Calculated properties

SevenNet-0 (machine-learned potential) gives Y$_4$CuAg$_3$Sn$_2$ (Cm, monoclinic) (remark: doubtful: the cell and its end members may not have kept one structure) a mixing enthalpy with respect to Cmmm Y$_2$Cu$_2$Sn and Cmmm Y$_2$Ag$_2$Sn of 10.89 meV/atom.

SevenNet-0 (machine-learned potential) predicts that Y4Cu3AgSn2 (Cm) (remark: doubtful: the cell and its end members may not have kept one structure) has a mixing enthalpy with respect to Cmmm Y$_2$Cu$_2$Sn and Cmmm Y$_2$Ag$_2$Sn of 12.04 meV/atom.